DFT results

compound  space group  functional  energy spacing of the two uppermost valence bands [eV]
monoclinic Na3InAs2  P21/c, #14  r2SCAN  0.00
orthorhombic TeOF2  Pca21, #29  r2SCAN+rVV10  0.00
tetragonal Cs4TlF5  I4, #79  r2SCAN  1.14
K2CaCd2S4  C2/m  r2SCAN+rVV10  0.18